Crystal, Space group, Functional, Energy of formation [eV/atom]
HgPu(SO4)2, C2/m, r²SCAN+rVV10, -1.76